First-principles data

product complex of the gas-phase ligand exchange Rh(hfac)(CO)2 + SiH3N(CH3)2 → Rh(N(CH3)2)(CO)2 + SiH3OC(CF3)(CHC(CF3)(O)), singlet; hfac: hexafluoroacetylacetonate
functional: PBE0-D3(BJ)//ωB97X-D3(BJ)
remark: not checked against measurements
enthalpy relative to the separated reactants at 298 K: -26.9 kJ mol⁻¹